Simulation summary

(100) Si4TaW surface (space group C2/m), 12.0 Å thick by r²SCAN → work function 4.3 eV
(0001) D019 Cd3Mg surface (space group P63/mmc), 7.6 Å thick by r²SCAN → work function 4.1 eV